First-principles data

compound	symmetry	case	theory	remark	result
BiCa₂K₂P	P4mm	-	r2SCAN+rVV10 shifted to the HSE06 gap	-	theoretical absorption onset energy minus bandgap 0.14 eV; direct-transition absorption onset at α = 10 × 10⁴ cm⁻¹ 2.53 eV; direct absorption coefficient at 589 nm 2.1 per μm; ideal solar conversion efficiency of a 0.5 micron thick PV cell without phonon-assisted absorption 23.7 %
RbKMnCl4	P21/m	-	r2SCAN+U+rVV10	-	net magnetization 0.0 μ_B/atom
Pt₆PdTa	P4/mmm	-	r²SCAN	-	electronic DOS at the Fermi energy 0.90 per eV per atom
AuNi₆Mo	P4/mmm	-	r²SCAN	-	theoretical Eg (with SOC) 0.00 eV
NiMnO2F2	P2/c	-	r2SCAN+U	-	effective mass of holes at 2° to the bc-plane normal 3.2 m_0; hole effective mass at 2° from the c axis 42 m_0
Sn₂Ga₄PtSr₂	I4/mmm	-	r²SCAN	-	enthalpy of formation -0.5 eV/atom
RbRhS₂O₈	C2/m	-	r²SCAN	-	number of electrons in occupied 4p states per Rb atom 6.0; DOS-weighted average of E − E_VBM over occupied Rb 4p states -9.14 eV; number of electrons in occupied 4d states per Rh atom 7.3; DOS-weighted average of E − E_VBM over occupied Rh 4d states -2.15 eV; number of electrons in occupied 3p states per S atom 1.2; DOS-weighted average of E − E_VBM over occupied S 3p states -7.44 eV
Fe₃Ge₂O₈	P2₁/c	-	HSE06	-	theoretical minimum direct band gap 1.91 eV
SnZn₅Ba₂	Cmcm	tin-119 Mössbauer spectra	r²SCAN	-	Sn isomer shift relative to CaSnO₃ or SnO₂ 1.98 mm/s; quadrupolar splitting for Sn 0.83 mm/s; principal EFG component Vzz at the Sn site -9.88 ×10²¹ V/m²; electric field gradient asymmetry η at the tin nucleus 0.27
InAg₆Ba₂	P-3m1	-	r²SCAN	-	principal EFG component Vzz at the In site 5.27 ×10²¹ V/m²; electric field gradient asymmetry η at the indium nucleus 0.00; size of the In NMR quadrupolar coupling CQ 98.3 MHz; frequency of the uppermost In NQR line 16.4 MHz
PuPbF₆	R-3m	-	r2SCAN+U	-	avg. Bader vol. (Pb) 22.8 Å³; avg. Bader vol. (Pu) 16.7 Å³; avg. Bader vol. (F) 18.2 Å³
PtNi₃Sr₂Sb₄	P-4m2	-	r²SCAN	-	number of electrons in occupied 3d states per Ni atom 9.0; Ni 3d-band center vs. EF (occupied states) -1.77 eV; number of electrons in occupied 5d states per Pt atom 9.2; Pt 5d-band center vs. EF (occupied states) -3.49 eV; number of electrons in occupied 5s states per Sb atom 1.7; Sb 5s-band center vs. EF (occupied states) -9.89 eV
InZnAu	F-43m	-	r²SCAN	-	reflectance at a wavelength of 450 nm 61 %; reflectance at a wavelength of 550 nm 68 %; reflectance at a wavelength of 633 nm 81 %; reflectance at a wavelength of 650 nm 82 %
La2AsS	P4/mmm	-	r2SCAN+rVV10	-	interband part of Im ε(ω) at a photon energy of 3 eV 5.0; interband part of Im ε(ω) at a photon energy of 5 eV 6.1
Ag₂GeTe₃	Cc	-	r2SCAN+rVV10	-	conduction-band density-of-states effective mass 0.083 m_0; Nc at room temperature 6e+17 cm⁻³; energy separation to the next conduction band 0.56 eV; hole effective mass 0.42 m_0; valence band DOS mass 1.3 m_0; effective density of states for holes at room temperature 3.8e+19 cm⁻³
MoCoNi14	Amm2	-	r²SCAN	-	site-projected magnetic moment of Mo -0.14 μB; site-projected magnetic moment of Co 1.62 μB
C10H12Br6N4O	Fdd2	-	r2SCAN+rVV10	-	electron effective mass along the a axis 3.0 m_0; electron mass parallel to the c-axis 6.3 m_0
Ti₄Zr₂C₃Sb₃	C2/c	-	r²SCAN	-	distance between the nearest titanium and carbon atoms 2.16 Å; distance between the nearest zirconium and carbon atoms 2.28 Å; distance between the nearest titanium and antimony atoms 2.93 Å
Hg₂Cs	Imma	-	r²SCAN	-	average volume per atom 38 Å³/atom
Hg₂Mg₃Se₅	I-4m2	-	r2SCAN+rVV10	-	electron band mass 0.16 m_0
Zn₂Ir₂LaB	P4/mmm	-	r²SCAN	metallic, and in good metals electrons carry most of the heat	electronic thermal conductivity κe at room temperature estimated using the Wiedemann-Franz law 30 W/m·K; Pugh ratio (K/G) 1.58; longitudinal speed of sound 5.05 km s⁻¹; transverse wave speed cT 2.95 km s⁻¹; Debye velocity 3.28 km s⁻¹; θD 384 K; minimum lattice contribution to the thermal conductivity 0.94 W/m·K
HfV5Mo6	Immm	-	r²SCAN	-	Hf 5d partial density of states at the Fermi level per eV per Hf atom 0.65; V 3d partial density of states at the Fermi level per eV per V atom 0.73; Mo 4d partial density of states at the Fermi level per eV per Mo atom 0.67
Zr2Ni3Si	P63/mmc	-	r²SCAN	-	Re(ε) at 633 nm 0.23; dielectric loss factor ε″ at 633 nm wavelength 28
Y3Au5	P-62m	-	r²SCAN	-	volume-specific absorption cross-section σ_abs/V of a small sphere in H₂O (400–700 nm) 24 μm²/μm³; volume-specific absorption cross-section σ_abs/V of a small sphere in H₂O (700–1350 nm) 5.7 μm²/μm³
K₂B₄O₅(OH)₄·H₂O	P-1	-	r²SCAN	-	hole effective mass along a direction 7° from [011] 24 m_0; hole effective mass mh* at 20° from [100] 36 m_0
Au₃ScY₂	P4/mmm	-	r²SCAN	-	number of electrons in occupied 4d states per Y atom 2.2; Y 4d-band center vs. EF (occupied states) -2.65 eV; number of electrons in occupied 3d states per Sc atom 1.8; Sc 3d-band center vs. EF (occupied states) -2.40 eV; number of electrons in occupied 5d states per Au atom 9.6; Au 5d-band center vs. EF (occupied states) -5.11 eV
NiMnFeTe3	P21/m	-	r2SCAN+rVV10	-	enthalpy of formation -0.3 eV/atom
TaCa₂N₃	Cmc2₁	-	r²SCAN	-	size of the Ta NMR quadrupolar coupling CQ 1846 MHz; frequency of the uppermost Ta NQR line 396 MHz
Nb6AlSn	Amm2	-	r²SCAN	-	avg. Bader vol. (Nb) 17.8 Å³; avg. Bader vol. (Al) 16.1 Å³; avg. Bader vol. (Sn) 22.4 Å³
Sn₂CeLaNa₂	P-6m2	-	r²SCAN	-	magnitude of the Ce spin magnetic moment with spin-orbit coupling 1.03 μB
InBa₃O	Pm-3m	-	r2SCAN+rVV10	-	average Bader charge of Ba 1.14 e; average Bader charge of In -1.92 e; average Bader charge of O -1.49 e
MnRb₂SbF₆	I4/mmm	-	r2SCAN+U	-	me* (∥ ab) 9.0 m_0; electron mass parallel to the c-axis 14 m_0